Simulation summary

Calculations on Mo3Cr4Nb2 (No. 164) with r2SCAN meta-GGA yield a density of 8.809 g/cm³, a mean distance to the nearest neighbour of 2.599 Å, a lattice constant a of 4.306 Å, a lattice constant c of 8.000 Å and a mean distance from the Cr site to its 8 nearest neighbours of 2.634 Å. Calculations on Zn4NbCr (No. 216) with r2SCAN meta-GGA yield a density of states within about 0.2 eV of the Fermi level of 0.317 states/eV per atom, a spin polarisation near the Fermi level of -93.96 % and a largest spin moment on one atom of 3.206 μB. With r2SCAN meta-GGA, we obtain for Au6PtAg (No. 139) a bulk modulus of 159 GPa. Calculations on C2H5N3O3 (No. 9) (at 1 GPa) with r2SCAN+D3(BJ) yield a longest distance from O to its first shell of neighbours of 1.241 Å and a change in volume of -4.257 %.